{"compound": "Na2BaSrB2O6", "space_group": "C2/m, monoclinic", "system": "C2/m ordering, 60% unlike pairs", "method": "PBEsol", "V/N [Å3/atom]": 12.8}
{"compound": "GdAu2Li", "space_group": "Fm-3m, cubic", "method": "TASK", "average DOS within approximately ±0.2 eV of the Fermi level [states/eV per atom]": 0.462, "average electron speed at the Fermi level [10⁵ m/s]": 6.867, "spin polarization ratio near the Fermi energy [%]": 22.18, "largest local spin magnetic moment μ_spin [Bohr magnetons]": 6.992}
{"compound": "Ga2Se2Te", "space_group": "I4_1md, tetragonal", "system": "ε_biax = -0.75% in the (001) plane", "method": "HSE06", "theoretical minimum direct energy gap [eV]": 2.681, "hole conductivity effective mass (directional harmonic mean) [m_e]": 0.475, "strain energy [meV atom⁻¹]": 0.474, "mean in-plane normal stress in the tension-positive convention [GPa]": -0.486}
{"compound": "Bi2TlS4Cl", "space_group": "C2/m, monoclinic", "system": "at 1.5 GPa", "method": "HSE06", "theoretical electronic band gap [eV]": 1.72}
{"compound": "AuAl8", "space_group": "I4/mmm, tetragonal", "method": "EAM (force field)", "remark": "without LO-TO splitting", "top zone-centre optical mode [cm-1]": 253}
{"compound": "MnNi6Ga", "space_group": "P-6m2, hexagonal", "method": "PET-OMat-S (machine-learned potential)", "formation energy from the elements [eV/atom]": -0.18}
{"compound": "Rb3K2LiAs2", "space_group": "R-3m", "method": "r2SCAN", "m_e* [m_e]": 0.18}
{"compound": "NbSi", "space_group": "Cmmm, orthorhombic", "method": "r2SCAN", "cell length a [angstrom]": 3.559, "lattice parameter b [angstrom]": 4.681, "lattice parameter c [angstrom]": 3.764, "mass density [g/cm^3]": 6.407, "average nearest-neighbour interatomic distance [angstrom]": 2.590, "minimum pair distance r_min around Nb sites [angstrom]": 2.590}
{"compound": "Ba2Mg2Sb3", "space_group": "C2/m, monoclinic", "method": "PET-OMat-S (machine-learned potential)", "shear modulus (VRH average) [GPa]": 19.76, "Young's modulus (Voigt–Reuss–Hill average) [GPa]": 49.26, "Poisson's ratio (Hill)": 0.246, "longitudinal sound velocity v_l (polycrystalline) [km/s]": 3.552, "transverse sound velocity v_t of the polycrystalline aggregate [km/s]": 2.061, "elastic Debye temperature θ_D [K]": 207.9}
{"compound": "Ga2ScAlO6", "space_group": "C2/m, monoclinic", "method": "vdW-DF2", "V/N [Å3/atom]": 11.0}
{"compound": "Zr4Mo3", "space_group": "C2/m", "method": "PET-OMat-S (machine-learned potential)", "V/N [Å3/atom]": 19.3}
{"compound": "elemental sulfur (S)", "space_group": "P3_221, trigonal", "system": "biaxially strained by +4.5% in the (11-20) plane, cell otherwise fixed", "method": "G0W0+BSE", "binding energy E_bind of the lowest momentum-direct exciton [eV]": 0.926, "refractive index at 589 nm including excitonic effects": 2.372, "expt.": "unstrained S (amorphous): refractive index 2.02 (at 589 nm)"}
{"compound": "Sc6TeSe", "space_group": "Amm2, orthorhombic", "system": "ε_biax = +1% in the (001) plane", "method": "r2SCAN", "V/N [Å3/atom]": 22.8}
{"compound": "Sr2Cr3O3S2", "space_group": "Pbam, orthorhombic", "method": "PBEsol+DMFT", "largest local d moment surviving at long times in the paramagnet [Bohr magnetons]": 3.831, "maximum short-time (τ = 0) d-shell moment [Bohr magnetons]": 3.903}
{"compound": "NiAgCu6", "space_group": "P2/m, monoclinic", "system": "at 5 GPa", "method": "r2SCAN", "theoretical electronic band gap [eV]": 0.00}
{"compound": "C3H9In", "space_group": "P4_2/n, tetragonal", "system": "at 1.5 GPa", "method": "vdW-DF-cx", "theoretical electronic band gap [eV]": 3.81}
{"compound": "NbAu4", "space_group": "I4/m, tetragonal", "method": "r2SCAN", "cell length a [angstrom]": 6.408, "lattice parameter c [angstrom]": 4.238, "mass density [g/cm^3]": 16.81, "average nearest-neighbour interatomic distance [angstrom]": 2.844}
{"compound": "BaScSiF", "space_group": "P4/nmm, tetragonal", "method": "r2SCAN", "theoretical electronic band gap [eV]": 0.89}
{"compound": "FeRhPd2", "space_group": "P4/mmm", "method": "PBEsol", "elastic modulus C12 [GPa]": 184.2, "elastic modulus C13 [GPa]": 173.7, "elastic modulus C33 [GPa]": 305.1, "elastic modulus C44 [GPa]": 126.1, "largest local spin magnetic moment μ_spin [Bohr magnetons]": 3.151, "Poisson's ratio (Hill)": 0.309}
{"compound": "CrFeIr2", "space_group": "Pmmm, orthorhombic", "system": "ε_biax = +3% in the (001) plane", "method": "r2SCAN", "theoretical electronic band gap [eV]": 0.00}
{"compound": "V4Mo3Ru2", "space_group": "P-3m1, trigonal", "method": "LDA", "remark": "doubtful: it includes the strain energy of another functional's geometry", "formation energy from the elements [eV/atom]": -0.17}
{"compound": "Ti4AlSiC2", "space_group": "P-6m2, hexagonal", "method": "PET-OMat-S (machine-learned potential)", "V/N [Å3/atom]": 13.5}
{"compound": "NbW6Al", "space_group": "P4/mmm, tetragonal", "system": "ε_biax = +0.8% in the (001) plane", "method": "r2SCAN", "cell length a [angstrom]": 4.522, "lattice parameter c [angstrom]": 6.320, "mass density [g/cm^3]": 15.71, "average nearest-neighbour interatomic distance [angstrom]": 2.754, "shortest Nb–neighbor distance in the first coordination shell [angstrom]": 2.750, "distance from Nb to its farthest first-shell neighbor [angstrom]": 2.750}
{"compound": "InAl2NAs2", "space_group": "P3m1", "system": "on the lattice of InGa2NAs2", "method": "LDA", "theoretical electronic band gap [eV]": 0.00}
{"compound": "InAl5SbAs5", "space_group": "P3m1, trigonal", "method": "LAK", "strong-absorption onset (α = 10 μm⁻¹) [eV]": 2.973, "optical reflectivity at a wavelength of 589 nm [%]": 28.80, "real part of the complex refractive index at 589 nm": 3.315, "imaginary part of the refractive index at 589 nm": 0.066, "real part of the complex refractive index at 193 nm": 1.358, "imaginary part of the refractive index at 193 nm": 2.642}
{"compound": "yttrium hypocarbide (Y2C)", "space_group": "R-3m, rhombohedral", "method": "HSE06", "average DOS within approximately ±0.2 eV of the Fermi level [states/eV per atom]": 0.567, "average electron speed at the Fermi level [10⁵ m/s]": 2.236, "shear modulus (VRH average) [GPa]": 36.81, "Young's modulus (Voigt–Reuss–Hill average) [GPa]": 93.76, "elastic modulus C11 [GPa]": 163.4, "elastic modulus C12 [GPa]": 44.72}
{"compound": "Pt7Ge4", "space_group": "Imm2, orthorhombic", "method": "BEEF-vdW", "remark": "doubtful: it includes the strain energy of another functional's geometry", "formation energy from the elements [eV/atom]": -0.23}
{"compound": "MgCd2WN4", "space_group": "I-42m, tetragonal", "method": "r2SCAN", "hole conductivity effective mass (directional harmonic mean) [m_e]": 2.409}
{"compound": "CCl3F3Ge", "space_group": "C2/m, monoclinic", "method": "r2SCAN+D3(BJ)", "remark": "doubtful", "m_e* [m_e]": 2.37}
{"compound": "cubic perovskite potassium manganese trichloride", "system": "ε_biax = -1% in the (111) plane", "method": "PBEsol+DMFT", "largest local d moment surviving at long times in the paramagnet [Bohr magnetons]": 4.849, "maximum short-time (τ = 0) d-shell moment [Bohr magnetons]": 4.864}
{"compound": "LaPdAs", "space_group": "P-6m2, hexagonal", "method": "LDA (VWN)", "average DOS within approximately ±0.2 eV of the Fermi level [states/eV per atom]": 0.324, "average electron speed at the Fermi level [10⁵ m/s]": 3.316}
{"compound": "Ga2Ge3S3Te3", "space_group": "R3m", "method": "rVV10", "formation energy from the elements [eV/atom]": -0.26}